Calculated properties

* BaLa3Fe4O12 (space group Cm, monoclinic): r2SCAN+U volume 12.2 Å³ per atom
* LiZn2ReN4 (space group Pmn21, orthorhombic): DFT-PBE formation energy -0.24 eV per atom
* SrSiB2N4 (space group P31c): DFT (r2SCAN) density 3.93 g/cm³, cohesive energy 6.06 eV/atom
* RbMn4AsS3 (space group Amm2, orthorhombic): r2SCAN+rVV10 volume 25.4 Å³ per atom
* ThSe (space group Fm-3m): DFT (r2SCAN) shear modulus 30 GPa, Young's modulus 82 GPa
* Sr2FeAlO5 (space group Ima2, orthorhombic): r2SCAN+U largest atomic moment 3.92 μB, magnetisation 0.00 T, lead of parallel spins over the best other order -197 meV per magnetic atom
* Li2Ta2Ir3Al (space group R3m, rhombohedral): DFT-PBE formation energy -0.61 eV per atom
* SmRh3B2 (space group P6/mmm, hexagonal): DFT (r2SCAN) density 10.01 g/cm³, energy above competing phases 7 meV/atom, states at Fermi level 0.38 per eV per atom
* YbMgGe (space group P-62m, hexagonal): DFT (r2SCAN) formation energy -0.67 eV per atom
* HoIr2 (space group Fd-3m): DFT-PBE shear modulus 90 GPa, Young's modulus 235 GPa
* La2TeI2 (space group R-3m): DFT (r2SCAN) density 5.42 g/cm³, energy above competing phases -11 meV/atom, cohesive energy 4.27 eV/atom, states at Fermi level 0.50 per eV per atom
* KMo2OF5 (space group I222, orthorhombic): a study of an altermagnet's splitting in HSE06 (with r2SCAN's k-mesh correction) mean altermagnetic splitting in HSE06 0.002 eV